Within harmonic transition-state theory on r2SCAN+rVV10//rev-vdW-DF2, Ru(acac)2(CO)2* → Ru(acac)(CO)2* + acac* (acac = acetylacetonate) on Ru(0001) with a preadsorbed Al layer of 13.2 per nm² (1.59 nm² cell, acac: acetylacetonate) (remark: the same calculation in rev-vdW-DF2 missed its lab check on clean surfaces' barriers; the surface itself rearranges; the search may have missed a lower arrangement of the layer; may be too fast, as any rise to the separated fragments isn't counted) is found to have a log10 of the forward rate constant in s⁻¹ at 200 °C of 1.2, a log10 of the forward rate constant in s⁻¹ at 300 °C of 3.3, a log10 of the forward rate constant in s⁻¹ at 400 °C of 4.8 and a log10 of the reactive sticking coefficient at 300 °C of 0.0. Within RPBE on rescaled r2SCAN geometries, the V_Pt–S complex in PtAl2 (platinum dialuminide) (#225) (nearest neighbors of S: 8 Al) (remark: not checked against measurements; the lowest interstitial has a host atom off its site, which may take a high barrier to reach; in the undisturbed crystal it would dissolve less, bind to vacancies much more strongly and perhaps move faster) is found to have a binding energy of interstitial sulfur to the vacancy excluding ZPE (positive for attraction) of 2.26 eV and an energy released when the vacancy captures an interstitial S atom (positive if exothermic, with r²SCAN zero-point correction) of 2.27 eV.